First-principles data

With rev-vdW-DF2, we obtain for Co(CO)4 on the Si-terminated (111) surface of CoSi2 precovered with 8.1 H/nm² (slab area 1.12 × 10⁻¹⁴ cm² per cell) (remark: the layer has a lower arrangement that the search missed) a shortest bond from adsorbate Co to surface Si of 2.54 Å, a shortest bond from adsorbate Co to surface Co of 2.67 Å, a shortest bond from adsorbate C to surface Co of 1.82 Å, a shortest bond from adsorbate C to surface Si of 2.11 Å, a shortest bond from adsorbate O to surface Si of 1.85 Å and a longest Co-C bond length within the adsorbate of 1.84 Å. With optB86b-vdW on r2SCAN geometries, we obtain for In migration by the vacancy mechanism in ZrN (Fm-3m) (on N's site, paired with a vacancy of N) (remark: not checked against measurements) a solute-vacancy binding energy (positive if they attract) of 0.18 eV. Calculations on a bilayer of ZrSSe (S-Zr-Se from the bottom) on SnSe2 in AbC AcB stacking (sites lettered from the bottom, anions in capitals, strained to a common lattice) with r2SCAN+rVV10 (remark: not checked against measurements) yield a valence band maximum relative to the vacuum above (at 0.24 of the way from Γ to M) of -6.333 eV, a share of the valence band maximum on layer 1 from the bottom of 99 %, a share of the valence band maximum on layer 2 from the bottom of 1 %, a conduction band minimum relative to the vacuum above (at M) of -5.334 eV, a share of the conduction band minimum on layer 1 from the bottom of 64 % and a share of the conduction band minimum on layer 2 from the bottom of 36 %. With PBEsol + non-self-consistent spin-orbit coupling on rescaled r2SCAN geometries, we obtain for a freestanding (100) thin film (t = 0.73 nm) of PtAl (P213, #198) (6 atomic layers, Al/Pt termination on both surfaces, each cut 0.92 Å above the next Al/Pt layer, ordered F adlayer on the top surface at 4.2 atoms/nm², T = 300 K, transport along the lower-conductance in-plane <100> direction) (remark: not checked against measurements) a ballistic conductance per width (Fermi level shifted by -0.2 eV) of 3.36 G₀/nm, a ballistic conductance per width (Fermi level shifted by -0.1 eV) of 3.16 G₀/nm, a ballistic conductance per width (Fermi level shifted by +0.1 eV) of 3.45 G₀/nm and a ballistic conductance per width (Fermi level shifted by +0.2 eV) of 3.74 G₀/nm.